First-principles data

Ga₂Li₃ (R-3m), neutral Ga-on-Li antisite (GaLi) (next to 8 Ga and 6 Li), 35-atom cell, Ga-rich growth conditions / PET-MAD-S 1.6 (machine-learned potential) / formation enthalpy: 0.4 eV
Sc3AlN4 (Cmmm), C substituting for N (next to 1 Al and 5 Sc), 1 in 16 / PET-MAD-S 1.6 (machine-learned potential) / energy of substitution: 4.0 eV
Sb₂Ge₃O₉, isolated sheet / revTPSS / calculated largest gap near E_F: 4.339 eV / calculated occupied-unoccupied gap: 4.339 eV
PbSiC2 (P3m1), (11-20) surface, 5.1 Å film / DFT-HSE06 / calculated energy gap: 0.8 eV
Ge₅SiN₈ (R-3m) / PBEsol+D3 / calculated largest gap near E_F: 2.083 eV / calculated occupied-unoccupied gap: 2.083 eV
manganese aluminum germanide (MnAlGe), (100)-oriented film, thickness ~10 Å, Fe replacing the outermost Mn atoms / DFT-PBE / electron work function: 4.5 eV
TiSnS4 (Imma), (110) surface, 7.6 Å film / DFT-HSE06 / ionization potential: 6.7 eV
Si2CGe (P3m1) / DFT-PBE / D(E) averaged from about 0.4 eV below to about 0.4 eV above E_F: 0.157 states/eV per atom
cadmium germanium nitride (CdGeN₂) (R3m) / DFT (LDA) / D(E) averaged from about 0.2 eV below to about 0.2 eV above E_F: 0.133 states/eV per atom
delta-iron(II) selenide (11-20) surface, film thickness 5.7 Å / DFT-PBE (remark: doubtful) / D(E) averaged from about 0.4 eV below to about 0.4 eV above E_F: 1.167 states/eV per atom
Ni₂Co₂Fe (C2/m) / DFT-r2SCAN / net magnetization: 1.6 μB per atom
CrMoW₂N₄ (010) surface (Cm), film thickness 5.7 Å / DFT-PBEsol / D(E) averaged from about 0.2 eV below to about 0.2 eV above E_F: 0.494 states/eV per atom / degree of spin polarisation around E_F: -7.50 % / highest spin moment of any atom: 0.705 μ_B